DFT results

When AlSiP (P3m1, No. 156) is calculated with r2SCAN, the powder d_eff is 16.3 pm/V, the max. d_SHG (all polarizations parallel) is 34.7 pm/V and the nonlinear optical Miller delta δM is 0.033 pm/V.

We ran r2SCAN on RhAsS (Pca21) and found that its powder d_eff is 8.96 pm/V, its max. d_SHG (all polarizations parallel) is 16.0 pm/V and its nonlinear optical Miller delta δM is 0.002 pm/V.

We ran r2SCAN on BaAg2ZrS4 (I222, No. 23) and found that its powder d_eff is 19.3 pm/V, its max. d_SHG (all polarizations parallel) is 26.3 pm/V and its nonlinear optical Miller delta δM is 0.115 pm/V.

When LBO (lithium triborate) (Pna21, No. 33) is calculated with r2SCAN, the powder d_eff is 0.66 pm/V, the max. d_SHG (all polarizations parallel) is 0.98 pm/V and the nonlinear optical Miller delta δM is 0.172 pm/V.

When In2SnSe5 (P1, No. 1) is calculated with r2SCAN, the powder d_eff is 53.8 pm/V, the max. d_SHG (all polarizations parallel) is 116 pm/V and the nonlinear optical Miller delta δM is 0.301 pm/V.

When Li3GaSiO5 (Pna21) is calculated with r2SCAN, the powder d_eff is 0.28 pm/V, the max. d_SHG (all polarizations parallel) is 0.60 pm/V and the nonlinear optical Miller delta δM is 0.051 pm/V.

We ran r2SCAN on ZnBe2Te3 (Cc, No. 9) and found that its powder d_eff is 16.6 pm/V, its max. d_SHG (all polarizations parallel) is 23.1 pm/V and its nonlinear optical Miller delta δM is 0.069 pm/V.

When MgHgSi2P4 (I-4) is calculated with r2SCAN, the powder d_eff is 63.2 pm/V, the max. d_SHG (all polarizations parallel) is 86.3 pm/V and the nonlinear optical Miller delta δM is 0.094 pm/V.